Computed values

Q: What does CAM-B3LYP give for zinc-blende SiGe (F-43m)?
A: The calculated smallest direct gap is 5.054 eV.

Q: What does HISS give for ordered Hg<sub>0.75</sub>Zn<sub>0.25</sub>Se (No. 121)?
A: The calculated smallest direct gap is 0.745 eV and the hole mass (harmonic mean over directions) is 0.146 m_e.

Q: What does evGW0@r2SCAN give for Pb<sub>3</sub>S<sub>2</sub>Se (No. 63)?
A: The calculated smallest direct gap is 1.706 eV.

Q: What does B3LYP give for Li2ZnGeTe2Se2 (P1)?
A: The calculated smallest direct gap is 2.704 eV.